First-principles data

Task: estimate the DFT-PBEsol result for LaTiBiO6 in P312.
Answer: incompressibility 129 GPa

Task: estimate the DFT-PBEsol result for PtSiP₂ in P-4m2, #115.
Answer: incompressibility 124 GPa

Q: What does PET-OMAD-S (machine-learned potential) give for Al₂Ga₃InP₆ in Pmm2, #25?
A: The incompressibility is 77 GPa.

Q: What does PET-OMAD-S (machine-learned potential) give for Al₅P₂As₂Sb in I-4m2, #119?
A: The incompressibility is 69 GPa.